At the r2SCAN level, Ca<sub>2</sub>Al<sub>2</sub>Sn<sub>2</sub>O<sub>9</sub> (Pbcn) shows a ratio of bulk to shear moduli (K/G) of 1.97, a longitudinal sound velocity of 6.93 km/s, a transverse acoustic velocity of 3.81 km/s, a Debye-averaged speed of sound of 4.25 km/s, a Debye characteristic temperature of 548 K and a κ<sub>L</sub>,min of 1.5 W/(m K).
According to r2SCAN, Ti5TaC3 (C2/m) (remark: metallic, and in good metals electrons carry most of the heat) has a ratio of bulk to shear moduli (K/G) of 1.68, a longitudinal sound velocity of 7.65 km/s, a transverse acoustic velocity of 4.41 km/s, a Debye-averaged speed of sound of 4.89 km/s, a Debye characteristic temperature of 615 K and a κ<sub>L</sub>,min of 1.6 W/(m K).
According to r2SCAN, LaY<sub>2</sub>RhAl<sub>3</sub>Si<sub>2</sub> (Amm2) (remark: metallic, and in good metals electrons carry most of the heat) has a ratio of bulk to shear moduli (K/G) of 1.46, a longitudinal sound velocity of 5.99 km/s, a transverse acoustic velocity of 3.58 km/s, a Debye-averaged speed of sound of 3.96 km/s, a Debye characteristic temperature of 433 K and a κ<sub>L</sub>,min of 0.98 W/(m K).
According to r2SCAN, Y<sub>5</sub>Cu<sub>2</sub>Te (I4/mcm) (remark: metallic, and in good metals electrons carry most of the heat) has a ratio of bulk to shear moduli (K/G) of 2.19, a longitudinal sound velocity of 4.13 km/s, a transverse acoustic velocity of 2.20 km/s, a Debye-averaged speed of sound of 2.46 km/s, a Debye characteristic temperature of 249 K and a κ<sub>L</sub>,min of 0.55 W/(m K).
According to r2SCAN, Cu<sub>2</sub>PdGa (P4/mmm) (remark: metallic, and in good metals electrons carry most of the heat) has a ratio of bulk to shear moduli (K/G) of 3.65, a longitudinal sound velocity of 4.76 km/s, a transverse acoustic velocity of 2.13 km/s, a Debye-averaged speed of sound of 2.40 km/s, a Debye characteristic temperature of 304 K and a κ<sub>L</sub>,min of 0.91 W/(m K).
At the r2SCAN level, yavapaiite-type BaHf(PO<sub>4</sub>)<sub>2</sub> shows a ratio of bulk to shear moduli (K/G) of 1.66, a longitudinal sound velocity of 4.93 km/s, a transverse acoustic velocity of 2.85 km/s, a Debye-averaged speed of sound of 3.16 km/s, a Debye characteristic temperature of 382 K and a κ<sub>L</sub>,min of 0.98 W/(m K).
At the r2SCAN+rVV10 level, K<sub>2</sub>Ce<sub>2</sub>NpS<sub>6</sub> (C2/m) shows a ratio of bulk to shear moduli (K/G) of 1.63, a longitudinal sound velocity of 3.91 km/s, a transverse acoustic velocity of 2.27 km/s, a Debye-averaged speed of sound of 2.52 km/s, a Debye characteristic temperature of 242 K and a κ<sub>L</sub>,min of 0.49 W/(m K).
At the r2SCAN level, La<sub>8</sub>CoPt<sub>2</sub> (C2/m) (remark: metallic, and in good metals electrons carry most of the heat) shows a ratio of bulk to shear moduli (K/G) of 1.97, a longitudinal sound velocity of 2.58 km/s, a transverse acoustic velocity of 1.42 km/s, a Debye-averaged speed of sound of 1.58 km/s, a Debye characteristic temperature of 148 K and a κ<sub>L</sub>,min of 0.30 W/(m K).
At the r2SCAN+U level, CrTiTaO<sub>6</sub> (P4<sub>2</sub>nm) shows a ratio of bulk to shear moduli (K/G) of 2.06, a longitudinal sound velocity of 7.74 km/s, a transverse acoustic velocity of 4.20 km/s, a Debye-averaged speed of sound of 4.69 km/s, a Debye characteristic temperature of 633 K and a κ<sub>L</sub>,min of 1.8 W/(m K).
At the r2SCAN level, La2Ru2Si (C2/c) (remark: metallic, and in good metals electrons carry most of the heat) shows a ratio of bulk to shear moduli (K/G) of 3.82, a longitudinal sound velocity of 3.93 km/s, a transverse acoustic velocity of 1.73 km/s, a Debye-averaged speed of sound of 1.95 km/s, a Debye characteristic temperature of 209 K and a κ<sub>L</sub>,min of 0.53 W/(m K).
At the r2SCAN level, La<sub>2</sub>W<sub>3</sub>Si<sub>4</sub> (P2<sub>1</sub>/c) (remark: metallic, and in good metals electrons carry most of the heat) shows a ratio of bulk to shear moduli (K/G) of 1.77, a longitudinal sound velocity of 5.17 km/s, a transverse acoustic velocity of 2.93 km/s, a Debye-averaged speed of sound of 3.26 km/s, a Debye characteristic temperature of 370 K and a κ<sub>L</sub>,min of 0.89 W/(m K).
According to r2SCAN, Ca<sub>2</sub>RhRuO<sub>6</sub> (P2<sub>1</sub>/c) has a ratio of bulk to shear moduli (K/G) of 2.23, a longitudinal sound velocity of 7.31 km/s, a transverse acoustic velocity of 3.87 km/s, a Debye-averaged speed of sound of 4.33 km/s, a Debye characteristic temperature of 574 K and a κ<sub>L</sub>,min of 1.7 W/(m K).
At the r2SCAN level, Cu<sub>3</sub>Mo<sub>2</sub>O<sub>8</sub>(OH)<sub>2</sub> (P-1) shows a ratio of bulk to shear moduli (K/G) of 1.52, a longitudinal sound velocity of 4.13 km/s, a transverse acoustic velocity of 2.45 km/s, a Debye-averaged speed of sound of 2.71 km/s, a Debye characteristic temperature of 351 K and a κ<sub>L</sub>,min of 0.95 W/(m K).
According to r2SCAN, La<sub>2</sub>Mg<sub>17</sub> (P6<sub>3</sub>/mmc) (remark: metallic, and in good metals electrons carry most of the heat) has a ratio of bulk to shear moduli (K/G) of 1.31, a longitudinal sound velocity of 5.75 km/s, a transverse acoustic velocity of 3.54 km/s, a Debye-averaged speed of sound of 3.90 km/s, a Debye characteristic temperature of 399 K and a κ<sub>L</sub>,min of 0.84 W/(m K).
According to r2SCAN, Sc<sub>3</sub>GaN (Cmcm) (remark: metallic, and in good metals electrons carry most of the heat) has a ratio of bulk to shear moduli (K/G) of 1.38, a longitudinal sound velocity of 7.03 km/s, a transverse acoustic velocity of 4.26 km/s, a Debye-averaged speed of sound of 4.71 km/s, a Debye characteristic temperature of 546 K and a κ<sub>L</sub>,min of 1.3 W/(m K).
At the r2SCAN level, Na<sub>17</sub>Ba<sub>14</sub>CaN<sub>6</sub> (P-1) (remark: metallic, and in good metals electrons carry most of the heat) shows a ratio of bulk to shear moduli (K/G) of 2.24, a longitudinal sound velocity of 2.32 km/s, a transverse acoustic velocity of 1.23 km/s, a Debye-averaged speed of sound of 1.37 km/s, a Debye characteristic temperature of 118 K and a κ<sub>L</sub>,min of 0.22 W/(m K).
According to r2SCAN+rVV10, AgVP2Se6 (P1) has a ratio of bulk to shear moduli (K/G) of 1.90, a longitudinal sound velocity of 3.27 km/s, a transverse acoustic velocity of 1.82 km/s, a Debye-averaged speed of sound of 2.03 km/s, a Debye characteristic temperature of 211 K and a κ<sub>L</sub>,min of 0.47 W/(m K).
According to r2SCAN, HoPd₂Si₂ (I4/mmm) (remark: metallic, and in good metals electrons carry most of the heat) has a ratio of bulk to shear moduli (K/G) of 2.49, a longitudinal sound velocity of 5.08 km/s, a transverse acoustic velocity of 2.60 km/s, a Debye-averaged speed of sound of 2.91 km/s, a Debye characteristic temperature of 339 K and a κ<sub>L</sub>,min of 0.87 W/(m K).
According to r2SCAN, Zr<sub>6</sub>NbZn (Fmmm) (remark: metallic, and in good metals electrons carry most of the heat) has a ratio of bulk to shear moduli (K/G) of 3.34, a longitudinal sound velocity of 4.51 km/s, a transverse acoustic velocity of 2.08 km/s, a Debye-averaged speed of sound of 2.35 km/s, a Debye characteristic temperature of 252 K and a κ<sub>L</sub>,min of 0.63 W/(m K).
At the r2SCAN level, Y<sub>2</sub>Ni<sub>3</sub>PdAs<sub>4</sub> (P-4m2) (remark: metallic, and in good metals electrons carry most of the heat) shows a ratio of bulk to shear moduli (K/G) of 3.04, a longitudinal sound velocity of 4.97 km/s, a transverse acoustic velocity of 2.38 km/s, a Debye-averaged speed of sound of 2.68 km/s, a Debye characteristic temperature of 313 K and a κ<sub>L</sub>,min of 0.83 W/(m K).
According to r2SCAN, RhSb2O6 (P42/mnm) (remark: metallic, and in good metals electrons carry most of the heat) has a ratio of bulk to shear moduli (K/G) of 2.48, a longitudinal sound velocity of 6.73 km/s, a transverse acoustic velocity of 3.45 km/s, a Debye-averaged speed of sound of 3.86 km/s, a Debye characteristic temperature of 504 K and a κ<sub>L</sub>,min of 1.5 W/(m K).
According to r2SCAN, MgCuIn<sub>2</sub> (Cmcm) (remark: metallic, and in good metals electrons carry most of the heat) has a ratio of bulk to shear moduli (K/G) of 2.42, a longitudinal sound velocity of 3.97 km/s, a transverse acoustic velocity of 2.05 km/s, a Debye-averaged speed of sound of 2.30 km/s, a Debye characteristic temperature of 252 K and a κ<sub>L</sub>,min of 0.61 W/(m K).
At the r2SCAN level, Sr2Cu3O2Se2 (I4/mmm) shows a ratio of bulk to shear moduli (K/G) of 1.83, a longitudinal sound velocity of 4.68 km/s, a transverse acoustic velocity of 2.63 km/s, a Debye-averaged speed of sound of 2.93 km/s, a Debye characteristic temperature of 341 K and a κ<sub>L</sub>,min of 0.85 W/(m K).
At the r2SCAN level, CeCuOTe (P2<sub>1</sub>/m) shows a ratio of bulk to shear moduli (K/G) of 2.39, a longitudinal sound velocity of 3.95 km/s, a transverse acoustic velocity of 2.04 km/s, a Debye-averaged speed of sound of 2.29 km/s, a Debye characteristic temperature of 251 K and a κ<sub>L</sub>,min of 0.61 W/(m K).